DFT results

Q: What does transition-state theory on optB88-vdW//r2SCAN+rVV10 give for the reaction O-H* + Ru(EtCp)(NC4H4) → O-Ru(EtCp)* + pyrrole (Ru(EtCp)(NC4H4) = (ethylcyclopentadienyl)(pyrrolyl)ruthenium) on model native oxide of W: a-WO3, 4.1 OH nm⁻² (1.46 nm² cell, gas at 10 Pa) (remark: not checked against measurements; one patch of a glass that a learned potential made)?
A: The Ea for desorption of the gaseous product (Arrhenius, 250 °C) is 0.81 eV and the log10 k in s⁻¹ for the product desorption step at 250 °C is 9.9.

Task: estimate the transition-state theory on ωB97M-V//r2SCAN+rVV10 result for the reaction [C2H5O]* + Hf(NMe2)4 → NMe2* + [C2H5O]Hf(NMe2)3 (Hf(NMe2)4 = tetrakis(dimethylamido)hafnium) at a full inhibitor layer of ethanol (bound by EtOH + OH* → C2H5O* + H2O; 5.4 per nm²) on amorphous Al2O3 with 7.2 OH per nm² (1.11 nm² cell, gas at 10 Pa) (remark: not checked against measurements; in the adsorbed product the ligand only bridges to the surface; one patch of a glass that a learned potential made; the separated products may be too high; the slab has a lower form; with estimated vibrations).
Answer: Ea for desorption of the gaseous product (Arrhenius, 250 °C) 1.34 eV and log10 k in s⁻¹ for the product desorption step at 250 °C 8.6

Task: estimate the transition-state theory on rev-vdW-DF2//r2SCAN+rVV10 result for the reaction [C4H10O3P]* + Mo(cht)(CO)3 → [C4H10O3P]Mo(cht)(CO)2* + CO (Mo(cht)(CO)3 = tricarbonyl(cycloheptatriene)molybdenum) at a full inhibitor layer of butylphosphonic acid (bound by BuPO3H2 + OH* → PC4H10O3* + H2O; 3.4 per nm²) on amorphous SiO2 with 4.1 OH per nm² (1.45 nm² cell, gas at 10 Pa) (remark: not checked against measurements; one patch of a glass that a learned potential made; the separated products may be too high; the slab has a lower form; with estimated vibrations).
Answer: Ea for desorption of the gaseous product (Arrhenius, 250 °C) 0.66 eV and log10 k in s⁻¹ for the product desorption step at 250 °C 8.7

Task: estimate the transition-state theory on optB88-vdW//r2SCAN+rVV10 result for the reaction [C6H6N]* + HfCp2Cl2 → Cl* + [C6H6N]Hf(C5H5)2Cl (HfCp2Cl2 = dichlorobis(cyclopentadienyl)hafnium) at a full inhibitor layer of aniline (bound by aniline + OH* → C6H6N* + H2O; 4.2 per nm²), less one molecule per cell, on amorphous HfO2 with 6.7 OH per nm² (1.19 nm² cell, gas at 10 Pa) (remark: not checked against measurements; one patch of a glass that a learned potential made; with estimated vibrations).
Answer: Ea for desorption of the gaseous product (Arrhenius, 250 °C) 1.52 eV and log10 k in s⁻¹ for the product desorption step at 250 °C 3.2

Q: What does transition-state theory on HSE06-D3(BJ)//r2SCAN+rVV10 give for the reaction Si-H* + HfCl4 → Si-Cl* + HfHCl3 on β-Si3N4(0001) with Si-H and NH surface densities of 6.0 and 6.0 nm⁻² (1.50 nm² cell, gas at 10 Pa) (remark: not checked against measurements)?
A: The Ea for desorption of the gaseous product (Arrhenius, 250 °C) is 0.80 eV and the log10 k in s⁻¹ for the product desorption step at 250 °C is 9.8.

Q: What does transition-state theory on HSE06-D3(BJ)//r2SCAN+rVV10 give for the reaction O-H* + HfCl4 → O-HfCl3* + HCl at a full inhibitor layer of 3-hexyne (bound by hexyne + H* → C6H11*; 2.7 per nm²) on a-TiO2 slab with 4.1 surface OH per nm² (1.46 nm² cell, gas at 10 Pa) (remark: not checked against measurements; one patch of a glass that a learned potential made; the rate leaves out the wait in a deeper state, so may be far too fast; the separated products may be too high; with estimated vibrations)?
A: The Ea for desorption of the gaseous product (Arrhenius, 250 °C) is 0.54 eV and the log10 k in s⁻¹ for the product desorption step at 250 °C is 10.6.

Task: estimate the transition-state theory on optB88-vdW//r2SCAN+rVV10 result for the reaction C3H9OSi* + H2O → C3H10OSi + OH* at a full inhibitor layer of (dimethylamino)trimethylsilane (bound by SiMe3(NMe2) + H* → SiC3H9* + C2H7N; 3.0 per nm²) on hydroxylated monoclinic ZrO2(-111), with 4.5 bridging OH per nm² (1.33 nm² cell, gas at 10 Pa) (remark: r2SCAN+rVV10 missed its lab check on layers' densities and losses).
Answer: Ea for desorption of the gaseous product (Arrhenius, 250 °C) 0.77 eV and log10 k in s⁻¹ for the product desorption step at 250 °C 12.1

Task: estimate the transition-state theory on r2SCAN+rVV10 result for the reaction O-H* + Mo(MeCp)(CO)2(NO) → O-Mo(CO)2(NO)* + MeCpH (Mo(MeCp)(CO)2(NO) = dicarbonyl(methylcyclopentadienyl)(nitrosyl)molybdenum) on Cu2O(100) with 5.6×10¹⁴ cm⁻² bridging OH (copper native oxide model) (1.43 nm² cell, gas at 10 Pa) (remark: not checked against measurements).
Answer: Ea for desorption of the gaseous product (Arrhenius, 250 °C) 0.56 eV, log10 of the pre-exponential factor for product desorption in s⁻¹ at 250 °C 18.2 and log10 k in s⁻¹ for the product desorption step at 250 °C 12.8